Calculated properties

[r²SCAN] clean Mo(100) + 5.1 F/nm², recoil ejection of Mo from the surface, kick along the outward normal to the Mo atom, which has 9 Mo-Mo and 1 Mo-F bonds to the surface and lies 1.48 Å below the highest atom, 0.79 nm² cell at 0 K: mean length of its Mo–Mo bonds with the surface prior to the kick = 2.91 Å, initial length of the Mo–F bond to the surface = 2.14 Å, pre-kick Bader charge of the kicked Mo = 0.24 e, mean Bader charge on the bonded F neighbors before the kick = -0.69 e, mean Bader charge on the bonded Mo neighbors before the kick = 0.14 e